First-principles data

## hafnium zirconium titanium oxide HfZr$_2$TiO$_8$ [I-4], neutral Zr vacancy defect (Vac$_{\mathrm{Zr}}$) (4-fold site), 24-atom cell
r²SCAN results
net spin moment of the cell: 4 μB
largest spin moment on one atom: 0.605 μB

## Ga$_5$Al$_3$N$_3$Sb$_4$As [P3m1]
LDA results
density: 5.332 g/cm³
mean distance to the nearest neighbour: 2.221 Å
lattice constant a: 3.803 Å
lattice constant c: 25.69 Å
mean distance from As to its 4 nearest neighbours: 2.388 Å
mean distance from Sb to its 4 nearest neighbours: 2.566 Å

## Ga$_3$As$_2$Sb [Imm2]
HSE06@PBE results
calculated band gap: 0.74 eV

## Zn$_6$S$_5$Se [P3m1], Cl at the S position (Cl$_{\mathrm{S}}$) (site 3 of 5), 1 in 20
GGA-PBEsol results
remark: doubtful
lattice constant c: 18.86 Å
change in volume per atom: 1.797 %

## hafnium molybdenum carbide HfMoC [P3m1], O at the C position (O$_{\mathrm{C}}$), 1 in 9
GGA-PBE results
substitution energy: -2.21 eV

## Mo$_4$SSe$_7$ [Pm], Cl at the Se position (Cl$_{\mathrm{Se}}$) (site 5 of 7), 1 in 14
rev-vdW-DF2 results
substitution energy: 0.63 eV

## Zn2TeSe [P-4m2]
Stillinger-Weber (force field) results
energy of mixing from ZnSe and ZnTe in the F-43m structure: 16.90 meV/atom

## B1 indium(III) nitride(001) surface, 9.4 Å film
LDA (VWN) results
remark: doubtful
density of states within about 0.2 eV of the Fermi level: 0.120 states/eV per atom

## zinc tin telluride ZnSnTe$_3$ [R3m], (11-20) face, 4.2 Å film
GGA-PBEsol results
electron affinity: 4.08 eV

## potassium magnesium phosphide KMgP [Cmme], neutral Cu in an interstitial position (Cu$_{\mathrm{i}}$), under -4.5% of biaxial strain in the (110) plane (on the ordered crystal's own axes), 24-atom cell
AM05 results
calculated gap between filled and empty levels: 0.000 eV

## LiPd$_2$Sn intermetallic [Fm-3m], Fe at the Pd position (Fe$_{\mathrm{Pd}}$), 1 in 16
r²SCAN results
substitution energy: 1.66 eV

## Al$_3$As$_2$Sb(100) surface [Imm2], 10.3 Å film
MACE-MPA-0 (machine-learned potential) results
surface energy: 0.58 J/m2

## ZnO (zinc(II) oxide) [F-43m], (110) face, 11.3 Å film
TPSS results
remark: doubtful: it includes the strain energy of another functional's geometry
surface energy: 0.94 J/m2

## Pt$_2$Al$_3$ intermetallic [P-3m1], (10-10) face, 7.3 Å film
LDA results
calculated band gap: 0.00 eV

## NiRu$_3$Al$_4$ intermetallic [Im-3m]
GGA-PBEsol results
remark: doubtful
density of states within about 0.4 eV of the Fermi level: 0.531 states/eV per atom

## In$_2$PSb [P-4m2]
GGA-PBE results
formation energy: -0.13 eV/atom